DFT results

rMS-RPBEl run on thallium cadmium chromium bromide (TlCdCrBr6) (space group P312) (remark: doubtful: it includes the strain energy of another functional's geometry) finished: formation energy per atom = -0.80 eV/atom
PBEsol run on intermetallic Mg3LaSc2 (space group P4/mmm) finished: formation energy per atom = -0.04 eV/atom
MS2 run on intermetallic HgCu5 (space group P-62m) (remark: doubtful: it includes the strain energy of another functional's geometry) finished: formation energy per atom = 0.07 eV/atom
BEEF-vdW run on lead manganese tungsten oxide (PbMnWO6) (space group P312) finished: formation energy per atom = -1.88 eV/atom
PBEsol run on silver zinc gallium sulfide (AgZn2GaS4) (space group Aem2) finished: formation energy per atom = -0.64 eV/atom
MS0 run on In8P3Sb5 (space group C222) (remark: doubtful: it includes the strain energy of another functional's geometry) finished: formation energy per atom = 0.12 eV/atom
r²SCAN run on vanadium nitride (V8N) (space group P42/mnm) finished: formation energy per atom = -0.39 eV/atom
PBEsol run on TiNiSi3 (space group Cmmm) finished: formation energy per atom = -0.50 eV/atom
LDA run on In2Ga2NSb3 (space group R-3m) finished: formation energy per atom = 0.15 eV/atom
PBEsol run on In5Ga3S8 (space group Pm) finished: formation energy per atom = -0.55 eV/atom
AM05 run on Rb4ZnCdGeSn (space group Cm) (remark: doubtful: it includes the strain energy of another functional's geometry) finished: formation energy per atom = -0.14 eV/atom
SevenNet-l3i5 (machine-learned potential) run on Sb6SeTe8 (space group P3m1) (remark: doubtful: it includes the strain energy of another functional's geometry) finished: formation energy per atom = -0.14 eV/atom
r2SCAN+D4 run on C8O4Te2 (space group Pnnm) finished: formation energy per atom = 0.01 eV/atom
PBEsol+D3(BJ) run on Ga4Al2P3As3 (space group Pm) (remark: doubtful: it includes the strain energy of another functional's geometry) finished: formation energy per atom = -0.36 eV/atom
r²SCAN run on TiCu7 (space group P-6m2) finished: formation energy per atom = 0.04 eV/atom
RPA@PBEsol run on intermetallic CoNiIr (space group P3m1) (remark: doubtful: it includes the strain energy of another functional's geometry) finished: formation energy per atom = 0.02 eV/atom
r²SCAN run on barium cobalt silver nitride (Ba2CoAgN2) (space group Pmmm) (remark: doubtful: it includes the strain energy of another functional's geometry) finished: formation energy per atom = -0.40 eV/atom
rVV10 run on C12H4N2S2 (space group P-1) finished: formation energy per atom = 0.14 eV/atom
AM05 run on intermetallic Mn2PtNi6 (space group C2/m) (remark: doubtful: it includes the strain energy of another functional's geometry) finished: formation energy per atom = -0.04 eV/atom
r2SCAN-L run on SnTe2 (space group I4/mcm) finished: formation energy per atom = -0.10 eV/atom
SevenNet-l3i5 (machine-learned potential) run on iron manganese sulfide (FeMn2S4) (space group C2/m) finished: formation energy per atom = -0.55 eV/atom
HSE06 run on Pd3Sb (space group Pm-3m) finished: formation energy per atom = -0.54 eV/atom
LDA run on intermetallic Co3Pd (space group Pmmn) (remark: doubtful: it includes the strain energy of another functional's geometry) finished: formation energy per atom = 0.07 eV/atom
r²SCAN run on SrGe2P2 (space group R-3m) (remark: doubtful: it includes the strain energy of another functional's geometry) finished: formation energy per atom = -0.45 eV/atom